Simulation summary

zinc-blende GaSb (F-43m), O on Sb's site, charge +1, C3v symmetry by RPBE at r2SCAN's lattice => ⟨d(O–Ga)⟩ (defect O, 3 neighbors, 64-site cell, 1 k-point) 2.046 Å